rutile SnO2, Pt_Sn, charge +1, spin 1/2, about D2h symmetry, nucleus: Sn with 6 O at 2.06 to 2.11 Å, 3.73 Å from the atom with the most spin, mean of 4 alike by DD-PBE0 on HSE06 geometries (remark: the isotropic part lacks core polarization) -> isotropic ¹¹⁹Sn hyperfine coupling a 7.57 MHz, axial ¹¹⁹Sn hyperfine coupling b (A∥ = a + 2b) -0.24 MHz